HfO2(-111) (monoclinic, fluorinated, F coverage 18.3 nm⁻²), F atom (in F3S, which has no bond to the surface; bonded to S; one of 3 alike) of reacted SF4 (split into F3S (with no bond to the surface) and F (on Hf)), areal coverage of 0.76 per square nanometer by r2SCAN+rVV10 (remark: the surface is metastable, as it has a lower form; other products may be lower) → bond distance R(F–S) 1.53 Å, z − z(top heavy atom of the adsorbate-free surface) 1.9 Å
TiN(111) slab capped by a complete layer of NH in place of the next N plane, F atom (in F4S, which has no bond to the surface; bonded to S; one of 2 alike) of reacted SF6 (split into F4S (with no bond to the surface) and 2 × F (on Ti)), areal coverage of 1.08 per square nanometer by r2SCAN+rVV10 (remark: an idealized termination; other products may be lower) → bond distance R(F–S) 1.57 Å, z − z(top heavy atom of the adsorbate-free surface) 4.9 Å